First-principles data

Y5CuIn4 [P4/mmm], (110) surface, 9.9 Å film / DFT-PBEsol / density of states within about 0.2 eV of the Fermi energy: 0.785 states/eV per atom
Cs2ZrCl4Br2 [C2/m], (110) surface, 12.7 Å film / HSEsol / calculated band gap: 4.49 eV
strontium lead tin oxide SrPb<sub>2</sub>SnO [P4/mmm] / DFT (LDA) / calculated band gap: 0.00 eV
La6RuIr2Rh [R3] / DFT (r2SCAN) / density of states within about 0.4 eV of the Fermi energy: 0.536 states/eV per atom
magnesium mercury sulfide MgHgS<sub>2</sub> [Cm], gold at the magnesium position (site 2 of 2), 1 of 8 replaced / DFT (LDA) (remark: doubtful: it includes the strain energy of another functional's geometry) / substitution energy E<sub>sub</sub>: 4.27 eV
Sn<sub>2</sub>TiTe<sub>5</sub>Se [Cm] / rev-vdW-DF2 / enthalpy of formation: -0.32 eV atom⁻¹
Au-Cu compound Au<sub>3</sub>Cu [P6<sub>3</sub>/mmc], (0001) face, 11.7 Å thick film / WC (remark: doubtful) / density of states within about 0.2 eV of the Fermi energy: 0.344 states/eV per atom
scandium iridium palladium silicide Sc<sub>2</sub>IrPd<sub>3</sub>Si<sub>4</sub> [P-4m2], neutral iridium vacancy, vs. pure elements, 40 atoms/cell / r2SCAN+SOC (remark: doubtful: it includes the strain energy of another functional's geometry) / ΔE<sub>f</sub>: 2.54 eV
lutetium palladium silicide LuPd<sub>2</sub>Si [Pnma] / DFT (r2SCAN) / lattice parameter a: 7.153 Å / b: 6.962 Å / lattice constant c: 5.422 Å
In2Ga2Al3N7 [Cm], Ge substituting for Al (site 3 of 3), 1 in 6 / rev-vdW-DF2 / calculated widest DOS gap near the Fermi level E<sub>F</sub>: 0.954 eV / calculated E<sub>LUMO</sub> − E<sub>HOMO</sub>: 0.000 eV
Ti2Cu3Al [Cmmm], (100) surface, 4.1 Å film / DFT (r2SCAN) / calculated band gap: 0.00 eV
iron nitride FeN<sub>2</sub> [Pnnm] / DFT (LDA) / density of states within about 0.4 eV of the Fermi energy: 0.904 states/eV per atom
hafnium tin oxide Hf<sub>3</sub>SnO<sub>8</sub> [P2] / OFR2 (remark: doubtful) / orientationally averaged effective hole mass (harmonic average): 2.273 mₑ
Ga6AlSb7 [Imm2], Zn substituting for Ga (site 2 of 3), 1 in 12 / DFT-PBEsol / calculated E<sub>LUMO</sub> − E<sub>HOMO</sub>: 0.000 eV
Hf-Zr-Zn compound HfZr<sub>12</sub>Zn<sub>3</sub> [P4/mmm], neutral zirconium-on-zinc antisite defect (site 1 of 2), vs. pure elements, 32 atoms/cell / hybrid DFT (HSE06) (remark: doubtful: it includes the strain energy of another functional's geometry) / ΔE<sub>f</sub>: 1.40 eV
Ba<sub>2</sub>La<sub>2</sub>ZnW<sub>2</sub>O<sub>12</sub> [R-3], neutral tungsten self-interstitial, vs. pure elements, 38 atoms/cell / r2SCAN+D3(BJ) (remark: doubtful: it includes the strain energy of another functional's geometry) / ΔE<sub>f</sub>: 5.31 eV